Formula & Symmetry & Theory & Result \\
\hline
ZnHf2S4 & P-3m1 & DFT (r2SCAN) & modulus of rigidity 26 GPa; modulus of elasticity in tension 68 GPa \\
Ba2ZrO3(TeO3) & Cm, no. 8 & r2SCAN with independent particles and HSE06's gap & Abbe number (ν_d) 18.7; variation of the optical absorption onset with polarisation 0.42 eV; ε_∞ (IPA) 4.55; photovoltaic efficiency limit for an absorber thickness of 500 nm 1.9 %; optical absorption coefficient α at 589 nm 0.00 per μm \\
Sr2TiTaO6 & Fm-3m & r2SCAN+rVV10 & modulus of rigidity 111 GPa; modulus of elasticity in tension 279 GPa \\
ScHf2TiN4 & Cmmm & DFT-PBEsol & magnetic moment 0.00 μ_B/atom \\
CaMgSi2As4 & I-4, no. 82 & DFT (r2SCAN) & E_form -0.51 eV atom⁻¹ \\
BeCdSi2P4 & I-4 & Boltzmann equation in r2SCAN & isotropic average of the lattice thermal conductivity tensor at 300 K (Boltzmann transport, r2SCAN meta-GGA) 20.32 W/(m·K); lattice contribution to the thermal conductivity along the least conducting axis at 300 K, calculated by solving the BTE with the r²SCAN functional 19.71 W/(m·K); max-to-min anisotropy ratio of the phonon thermal conductivity at 300 K from r²SCAN BTE calculations 1.05; mean fractional phonon linewidth at T = 300 K from r²SCAN Boltzmann transport calculations 0.43 %; r2SCAN BTE coherent share of κ_lat at 300 K 0.34 % \\
NiPd2Sn4 & R-3m, no. 166 & DFT (r2SCAN) & magnetic moment 0.00 μ_B/atom \\
Zr4NbN7 & C2/m & hybrid DFT (HSE06) & computed band gap E_g 0.56 eV \\